crystal, space group, case, theory, result
Li2MgCdN2, No. 160, -, r2SCAN, calculated energy gap 0.87 eV
RePtMo2S8, No. 187, -, LDA, density of states N(E) averaged over approximately EF ± 0.4 eV 0.487 states/eV per atom; largest local magnetic moment (spin contribution) 0.000 μB
TlHF2, R-3m, +1% uniaxial strain along [0001], PET-MAD-S 1.6 (machine-learned potential), volume per atom 19.4 Å³/atom
TiCo2Al, Fm-3m, on the lattice of TiAg2Al, PBEsol, softest optical mode frequency at q = 0 (negative if unstable) 107.0 1/cm